Calculations on a (101) slab of alpha″-Fe$_8$N (12.4-Å-thick slab) with HISS yield a computed E$_g$ of 0.00 eV.

With TM, we obtain for AuIn [P21/m] a DOS within ~0.4 eV of E$_F$ of 0.288 states/eV per atom.